Simulation summary

formula  space group  case  theory  remark  result
Ag$_{2}$BiO$_{3}$  Pnn2, orthorhombic  substitutional Hg on the Ag site (3-fold site), 1 of 8 replaced  DFT (LDA)  doubtful: it includes the strain energy of another functional's geometry  substitution energy -0.6 eV
IrCs2Cl4Br2  I4/mmm  -  MACE-MPA-0 (machine-learned potential)  -  G$_{VRH}$ 4.72 GPa; isotropic Young's modulus in the Voigt–Reuss–Hill (VRH) scheme 11.92 GPa; elastic stiffness c11 18.46 GPa; elastic stiffness c12 4.98 GPa; elastic stiffness c13 5.27 GPa; elastic stiffness c33 10.44 GPa
Au$_{4}$CuGa$_{2}$  Pbam, orthorhombic  -  SevenNet-l3i5 (machine-learned potential)  -  heat of formation -0.1 eV/atom
Zr4N3  I4/mmm  (100) surface, 9.1 Å film  DFT-r2SCAN  -  average nearest-neighbor distance ⟨d$_{NN}$⟩ 2.226 Å; height difference between the highest and lowest nuclei in the film 7.026 Å; smallest interatomic separation 2.169 Å
InMnVF$_{6}$  P312, trigonal  (11$\bar{2}$0) surface, 5.5-Å-thick slab  HISS  -  maximum atom-resolved spin moment 4.351 μ_B
InGa$_{7}$Sb$_{8}$  Fmm2, orthorhombic  -  DFT-PBEsol  -  G$_{VRH}$ 28.60 GPa; isotropic Young's modulus in the Voigt–Reuss–Hill (VRH) scheme 72.02 GPa; ν$_{VRH}$ 0.259; estimated Vickers hardness (empirical correlation) 4.319 GPa
InAl$_{4}$P$_{5}$  I$\bar{4}$m2, tetragonal  substitutional Cd on the In site, 1 of 5 replaced  DFT-r2SCAN  doubtful: the moment doesn't fit the electron count, so bands are partly filled on this k-mesh  net spin magnetic moment per cell 0.834 μ_B; maximum atom-resolved spin moment 0.066 μ_B
CuSO3  C2/m  -  HISS  doubtful  calculated largest eigenvalue gap in the neighborhood of the Fermi level 3.656 eV
In$_{4}$Ga$_{3}$N$_{7}$  Cm, monoclinic  substitutional Ti on the In site (site 3 of 4), 1 of 12 replaced  DFT-r2SCAN  -  length of lattice vector a 5.834 Å; lattice constant b 3.367 Å; c-axis length 19.55 Å; mean distance between the dopant and its 4 nearest neighbours 1.929 Å; relative change in volume per atom -0.857 %
Hg$_{3}$AsS$_{4}$Cl  P6$_{3}$mc, hexagonal  substitutional O on the Cl site, 1 of 4 replaced  rSCAN  -  net spin magnetic moment per cell 1 μ_B; maximum atom-resolved spin moment 0.149 μ_B
W$_{2}$MoAl$_{3}$N$_{6}$  P3m1, trigonal  neutral W on the Mo site, 48-atom supercell  DFT-PBEsol  doubtful: the cells may differ in a second way, such as a distortion that only some of them made, so their differences needn't come from the stated change  density of states N(E) averaged over approximately E$_{F}$ ± 0.4 eV 0.325 states/eV per atom; net spin magnetic moment per cell 0.000 μ_B; maximum atom-resolved spin moment 0.000 μ_B
Ca$_{3}$CoIn$_{3}$Sn$_{2}$  P$\bar{6}$2m, hexagonal  neutral Sn on the Ca site, 27-atom supercell  DFT-r2SCAN  -  density of states N(E) averaged over approximately E$_{F}$ ± 0.4 eV 0.330 states/eV per atom